Simulation summary

LDA on r²SCAN+rVV10 geometries run on a free-standing (001) film of 6 cation layers cut from monoclinic (P21/c) HfO2, 2×1 cell, bare, doped with 1 Al for Hf and 1 interstitial H per 53 Å² cell, dopants in the second cation layer (remark: not checked against measurements) finished: solution energy (taking up corundum and H2O and giving off monoclinic HfO2) = 0.416 eV per Al, change on doping in the vacuum-level step (face near the dopants minus far face) = -0.25 eV
one-shot HSE06 on r²SCAN+rVV10 orbitals and geometries run on polar o-phase (Pca21) ZrO2 (001) film with 6 layers of metal ions and vacuum on both sides, polar axis c, 1×2 cell, with 2 × (OH⁻ added on the positive face and H⁺ added on the negative face), doped with 1 Al for Zr and 1 interstitial H per 53 Å² cell, dopants in the outermost cation layer at the polarization's positive face (remark: not checked against measurements) finished: solution energy (taking up corundum and H2O and giving off monoclinic ZrO2) = -0.678 eV per Al